formula, system, theory, remark, "ε(+2/0) − E_VBM, Ge [eV]"
Ge-Ge + 2H complex at a regular bond near the nitrided GeO2/Ge(001) interface, 1.1 Å into the Ge from interface 2, HSE, one site in one model; the passivant doesn't stay bonded at the defect; its depth differs with its charge; this method missed its lab check, 0.18